Computed values

compound  symmetry  case  method  remark  result
KNa5H4F2  Cm  -  HSE06  doubtful  hole conductivity effective mass (directional harmonic mean) 2.473 m0
Ba3Au2Zn2As4  P-3m1  [1-100] axis strained uniaxially by +3%  M06-SX  -  E(ε) − E(0) 7.177 meV/atom; uniaxial stress (tension positive) 2.565 GPa
BeCdO2  I-42d  at 12 GPa  r2SCAN+D3(BJ)-ATM  -  total (electronic + ionic) dielectric constant 10.9
HfAuCuAl  F-43m  -  HSE06  -  softest optical mode frequency at q = 0 (negative if unstable) 106.7 cm⁻¹
NbMo6  R-3m  -  r2SCAN  -  density of electronic states g(E) within roughly 0.2 eV on either side of the Fermi level 0.488 states/eV per atom
KScS2  P-3m1  -  PBEsol  -  total (electronic + ionic) dielectric constant 14.6
BaPtZn  P6_3/mmc  -  HSE06  -  atomic volume 26.4 Å³ per atom
Mo2RhCu  Pmmm  -  PBEsol  -  formation enthalpy 0.01 eV per atom
Li2YSbTe4  P2/m  -  PBEsol  -  hole conductivity effective mass (directional harmonic mean) 0.205 m0; G_VRH 21.26 GPa; E_Hill 53.17 GPa; Poisson's ratio (Voigt–Reuss–Hill average) 0.251; polycrystalline longitudinal sound velocity 3.393 km s⁻¹; isotropic aggregate VS 1.957 km s⁻¹
CuNb2S5O  P1  -  r2SCAN+rVV10  -  atomic volume 20.8 Å³ per atom
ZrNbMo2Ge2  P4mm  -  HSE06  -  calculated band gap Eg 0.00 eV
TiAg3  P6_3/mmc  -  PBEsol+SOC  -  density of electronic states g(E) within roughly 0.4 eV on either side of the Fermi level 0.992 states/eV per atom; maximum atom-resolved spin moment 0.760 μ_B; highest atom-resolved orbital moment mL in absolute value 0.008 μ_B
Zn4GaAl  Pmmm  -  WC  -  density of electronic states g(E) within roughly 0.2 eV on either side of the Fermi level 0.284 states/eV per atom
HfV2WO10  P4  -  PBEsol  -  bulk modulus B 108 GPa
ScAgCd2  Fm-3m  +0.8% biaxial strain in the (111) plane  HSE06  -  density of electronic states g(E) within roughly 0.2 eV on either side of the Fermi level 0.406 states/eV per atom; average vF 6.600 10⁵ m/s; E(ε) − E(0) 1.299 meV/atom; average in-plane stress (σxx + σyy)/2 (tensile > 0) 1.305 GPa
La2Rh  R-3m  -  PET-MAD-S 1.6 (machine-learned potential)  without LO-TO splitting  highest Γ-point phonon frequency 135 cm⁻¹